{"formula": "MgGeSn2N4", "sg": "C2, no. 5", "xc": "PBE", "minimum first-shell distance around Ge [Å]": 1.908, "first-shell Ge bond distance (max.) [Å]": 2.159}
{"formula": "HfBaO2F2", "sg": "R3m, no. 160", "case": "under an applied pressure of 4.5 GPa", "xc": "HSE06@PBE", "calculated VBM–CBM gap [eV]": 6.48}
{"formula": "tantalum titanium vanadium silicide (TaTi2VSi4)", "sg": "Pmm2, no. 25", "case": "under an applied pressure of 4 GPa", "xc": "PBEsol", "first-shell Si bond distance (max.) [Å]": 2.868, "ΔV/V0 [%]": -2.443}
{"formula": "cesium platinum carbide (Cs2PtC2)", "sg": "P-3m1, no. 164", "xc": "GW (G0W0@PBEsol)", "calculated VBM–CBM gap [eV]": 1.74}
{"formula": "cadmium hafnium bromide (CdHfBr6)", "sg": "R3, no. 146", "xc": "PBE+D3(BJ)", "static εr": 9.2}
{"formula": "mercury zinc gallium sulfide (HgZnGa4S8)", "sg": "C2, no. 5", "case": "under an applied pressure of 1.5 GPa", "xc": "HSE06@PBE", "calculated smallest direct gap [eV]": 2.675}
{"formula": "ThCr2Si2-type Pd2LaAs2", "case": "(001) plane strained biaxially by +3%", "xc": "PBEsol", "cell volume per atom [Å³/atom]": 19.5}
{"formula": "HfBaO2S", "sg": "P4/mmm, no. 123", "case": "at the lattice parameters of PbHfO2S", "xc": "PBEsol", "remark": "doubtful", "direction-averaged hole mass mh (harmonic mean) [m_0]": 1.546}
{"formula": "Co-Ni-Au-Sn compound CoNiAu2Sn4", "sg": "P2/m, no. 10", "xc": "PET-OMat-S (machine-learned potential)", "bulk modulus B0 [GPa]": 93}
{"formula": "ZrTi7Si8", "sg": "Pmmm", "xc": "vdW-DF2", "formation energy from the elements [eV/atom]": -0.25}
{"formula": "Cs2TlFeF6", "sg": "Fm-3m", "xc": "PBE", "calculated VBM–CBM gap [eV]": 0.68}
{"formula": "Ga3AlN4", "sg": "P3m1", "case": "at 20 GPa", "xc": "GFN1-xTB (tight binding)", "cell volume per atom [Å³/atom]": 11.1}
{"formula": "Co-Pt-Ni compound CoPt2Ni", "sg": "P3m1, no. 156", "xc": "r2SCAN", "remark": "doubtful: it includes the strain energy of another functional's geometry", "formation energy from the elements [eV/atom]": -0.02}
{"formula": "calcium cadmium oxide (Ca5CdO6)", "sg": "Cm, no. 8", "xc": "PBE", "direction-averaged hole mass mh (harmonic mean) [m_0]": 2.097}
{"formula": "Cd2STe", "sg": "P3m1, no. 156", "case": "biaxially strained by +3% in the (0001) plane, cell otherwise fixed", "xc": "B3LYP", "calculated smallest direct gap [eV]": 1.104}
{"formula": "MoTaSe4", "case": "sheet, on the lattice of HfTaSe4", "xc": "PBEsol", "work function φ [eV]": 5.03}